Computed values

O vacancy whose neighbors include 2 N in place of 2 O, near the interface of a-HfO₂ on a-In₃GaZn₂O₈, z = 0.5 Å into amorphous In₃GaZn₂O₈, with z = 0 at interface 1 by HISS (remark: one site in one model; involves a charge at which two N have bonded as N2 or its anion; the defect moves or rebonds away from this site; the same calculation in HSE06 missed its lab check) → transition level above valence band of amorphous In3GaZn2O8 (+6/+5) 2.05 eV
Al substituting for In near the a-Al₂O₃/a-In₃GaZn₂O₈ interface, d = 2.3 Å from interface 1 into a-In₃GaZn₂O₈, local coordination 5 × O by TASK (remark: one site in one model; one charge is only metastable; the glass itself may hold the carrier; the same calculation in HSE06 missed its lab check) → transition level above valence band of amorphous In3GaZn2O8 (+1/0) -0.13 eV